Calculated properties

one-shot HSE06 on r2SCAN+rVV10 orbitals and geometries run on free-standing (112) slab of tetragonal (P42/nmc) ZrO2 with 16 cation layers, orientation given in the axes of a 3.6 × 3.6 × 5.2 Å cell, both faces clean (remark: not checked against measurements; it may have no barrier to the lower form; only metastable) finished: surface energy (mean of both faces) = 1.5 J m⁻², energy difference E − E_m (m: bulk monoclinic P21/c phase) = 318.0 meV per cation
r2SCAN+rVV10 on rescaled PBEsol geometries run on W in Im-3m, (533) surface, unreconstructed, vicinal to (211) (remark: not checked against measurements; run without spin, though a magnetic state lies lower) finished: surface energy = 4.2 J m⁻² [lab value: W (Im-3m): mean surface energy = 2.8 J/m² (crystal-vapor)]
PBEsol on r2SCAN+rVV10 geometries run on substrate-free Hf0.5Zr0.5O2 film 6 cation layers thick, cut parallel to the (100) plane of the antipolar Pbca crystal, indexed using lattice parameters 10.0, 5.2 and 5.1 Å, alternating planes of hafnium and zirconium, uptake of 2 HCl per 27 Å² cell on each face (remark: not checked against measurements) finished: surface energy (mean of both faces, relative to the crystal and free HCl at 0 K) = -0.3 J m⁻², total energy referenced to the bulk monoclinic (P21/c) crystal and isolated HCl molecules at T = 0 K = -29.9 meV per cation, polymorph energy of the bulk from which the slab was cut, measured from the monoclinic (P21/c) bulk = 40.9 meV per cation